Simulation summary

formula  space group  system  theory  remark  result
BiMnAlO5  Pbam  gap: HSE06, wavelength: 589, thickness: 500  r2SCAN+U with independent particles and HSE06's gap, where absorption reaches 1 per μm  by direct transitions alone, 0.46 eV above the indirect gap  absorption onset (α = 1 μm⁻¹) 2.60 eV
Ag2CdSiTe4  I-42m  -  r2SCAN+rVV10 with independent particles and HSE06's gap, where absorption reaches 1 per μm  -  absorption onset (α = 1 μm⁻¹) 1.18 eV
InAsSe  Pnma  -  an independent-particle absorption spectrum (r2SCAN, shifted to HSE06's gap)  -  absorption onset (α = 1 μm⁻¹) 1.23 eV; static birefringence Δn (IPA) 0.069; variation of the optical absorption onset with polarisation 0.43 eV; zero-frequency IPA refractive index n(0) 3.29; high-frequency dielectric constant ε∞ in the independent-particle approximation 10.79; theoretical maximum solar cell efficiency for a film 50 nm thick 14.8 %
SrCaMnO4  I4mm  -  r2SCAN+U with independent particles and r2SCAN+U's gap, where absorption reaches 1 per μm  -  absorption onset (α = 1 μm⁻¹) 1.56 eV
Cu2GeSeS2  Cc  -  r2SCAN+rVV10 with independent particles and HSE06's gap, where absorption reaches 1 per μm  -  absorption onset (α = 1 μm⁻¹) 1.13 eV
AgNpSe2  P2_1/c  -  r2SCAN with independent particles and HSE06's gap, where absorption reaches 1 per μm  0.38 eV above the gap  absorption onset (α = 1 μm⁻¹) 1.81 eV
Tl2CdGeTe4  I-42m  gap: HSE06, wavelength: 589, thickness: 500  r2SCAN with independent particles and HSE06's gap, where absorption reaches 1 per μm  0.44 eV above the gap  absorption onset (α = 1 μm⁻¹) 1.41 eV
Zn2Sn2As3P  C2  gap: HSE06, wavelength: 589, thickness: 500  r2SCAN+rVV10 with independent particles and HSE06's gap, where absorption reaches 1 per μm  -  absorption onset (α = 1 μm⁻¹) 1.05 eV
Ag2CuTaTe4  P-42m  -  r2SCAN+rVV10 with independent particles and HSE06's gap, where absorption reaches 1 per μm  by direct transitions alone, 0.62 eV above the indirect gap  absorption onset (α = 1 μm⁻¹) 2.37 eV
CuFeO3  R-3  gap: HSE06, wavelength: 193, thickness: 500  r2SCAN+U with independent particles and HSE06's gap, where absorption reaches 1 per μm  by direct transitions alone, 0.09 eV above the indirect gap  absorption onset (α = 1 μm⁻¹) 1.82 eV
rhombohedral FeF3  R-3c  gap: HSE06, wavelength: 589, thickness: 500  r2SCAN+rVV10 with independent particles and HSE06's gap, where absorption reaches 1 per μm  -  absorption onset (α = 1 μm⁻¹) 5.41 eV
scheelite-type strontium molybdate(VI)  -  -  r2SCAN with independent particles and HSE06's gap, where absorption reaches 1 per μm  -  absorption onset (α = 1 μm⁻¹) 5.49 eV
CuIn3Se5  P1  -  r2SCAN with independent particles and HSE06's gap, where absorption reaches 1 per μm  -  absorption onset (α = 1 μm⁻¹) 1.34 eV
Mn5O8  C2/m  gap: HSE06, wavelength: 589, thickness: 50  r2SCAN+U with independent particles and HSE06's gap, where absorption reaches 1 per μm  -  absorption onset (α = 1 μm⁻¹) 2.48 eV
La2I3Cl3  P-6  gap: HSE06, wavelength: 589, thickness: 500  r2SCAN with independent particles and HSE06's gap, where absorption reaches 1 per μm  -  absorption onset (α = 1 μm⁻¹) 3.95 eV
Sb4Te3S3  Pmc2_1  -  r2SCAN with independent particles and HSE06's gap, where absorption reaches 1 per μm  by direct transitions alone, 0.29 eV above the indirect gap  absorption onset (α = 1 μm⁻¹) 0.97 eV
Cs2P2S6  Immm  -  r2SCAN with independent particles and HSE06's gap, where absorption reaches 1 per μm  by direct transitions alone, 0.23 eV above the indirect gap  absorption onset (α = 1 μm⁻¹) 3.05 eV
YInN2  Pna2_1  -  r2SCAN with independent particles and HSE06's gap, where absorption reaches 1 per μm  by direct transitions alone, 0.21 eV above the indirect gap  absorption onset (α = 1 μm⁻¹) 2.75 eV
Al2SeS  P3m1  -  r2SCAN with independent particles and HSE06's gap, where absorption reaches 1 per μm  by direct transitions alone, 0.08 eV above the indirect gap  absorption onset (α = 1 μm⁻¹) 1.06 eV
RaZrO3  Pm-3m  -  r2SCAN with independent particles and HSE06's gap, where absorption reaches 1 per μm  by direct transitions alone, 0.18 eV above the indirect gap  absorption onset (α = 1 μm⁻¹) 4.87 eV
2H-copper scandium oxide  -  gap: HSE06, wavelength: 589, thickness: 500  r2SCAN with independent particles and HSE06's gap, where absorption reaches 1 per μm  by direct transitions alone, 0.08 eV above the indirect gap  absorption onset (α = 1 μm⁻¹) 3.75 eV
In4Sb2S9  P-3c1  -  r2SCAN+rVV10 with independent particles and HSE06's gap, where absorption reaches 1 per μm  by direct transitions alone, 0.10 eV above the indirect gap  absorption onset (α = 1 μm⁻¹) 1.58 eV
inverse trirutile Cr2WO6  -  -  r2SCAN+U with independent particles and r2SCAN+U's gap, where absorption reaches 1 per μm  by direct transitions alone, 0.62 eV above the indirect gap  absorption onset (α = 1 μm⁻¹) 2.40 eV
Mg8V5O16  P1  -  r2SCAN+U with independent particles and r2SCAN+U's gap, where absorption reaches 1 per μm  -  absorption onset (α = 1 μm⁻¹) 0.73 eV